Calculated properties

1. bare TiN(100) versus amorphous Si3N4 with 4.3 NH2 and 4.3 NH per nm², initial uptake of bis(cyclopentadienyl)ruthenium after the inhibitor butanethiol (100 Pa; a full layer wherever it stays), precursor at 10 Pa: transition-state theory on rev-vdW-DF2//r²SCAN+rVV10 (no better than guessing on published processes) (remark: this method missed its lab check on sticking probabilities; first steps on ideal surfaces, not a film's selectivity; one patch of a glass that a learned potential made; the slab has a lower form; this approach missed its lab check on selectivity; uptake on TiN(100) is rough) lg of the uptake rate on TiN(100) relative to that on Si3N4, at 150 °C -45.8, lg of the uptake rate on TiN(100) relative to that on Si3N4, at 250 °C -36.9, lg of the uptake rate on TiN(100) relative to that on Si3N4, at 350 °C -30.8